First-principles data

monoclinic HfO$_{2}$, Ti substituting for Hf paired with F substituting for O, lowest formation energy configuration for each q; DD-r2SCAN (remark: the supercell may bias an open shell's anisotropy; not checked against measurements); lowest principal elastic dipole moment at charge -1 and E$_{F}$ = E$_{v}$ (positive sign: defect expands the lattice) -0.4 eV; intermediate principal value of the elastic dipole tensor (positive = expansive) for charge state -1, Fermi level at the VBM 3.2 eV; highest elastic dipole principal value for the defect with charge -1, Fermi level at the top of the valence band (expansion positive) 8.1 eV
4H-SiC, O in an interstitial position paired with O substituting for C, lowest formation energy configuration for each q; r2SCAN (remark: not checked against measurements); lowest principal elastic dipole moment at charge +2 and E$_{F}$ = E$_{v}$ (positive sign: defect expands the lattice) -9.6 eV; intermediate principal value of the elastic dipole tensor (positive = expansive) for charge state +2, Fermi level at the VBM 7.5 eV; highest elastic dipole principal value for the defect with charge +2, Fermi level at the top of the valence band (expansion positive) 40.6 eV
diamond cubic Si (Fd$\bar{3}$m), N in an interstitial position paired with N at a substitutional site, lowest formation energy configuration for each q; DD-r2SCAN; algebraically smallest eigenvalue of P$_{ij}$, the elastic dipole tensor, in the 0 charge state (positive if the crystal expands) -22.4 eV; intermediate eigenvalue of the elastic dipole tensor in charge state 0 (positive for lattice expansion) -9.4 eV; highest principal component of the elastic dipole tensor, P$_{max}$ (charge state 0, positive for expansion of the host) -5.1 eV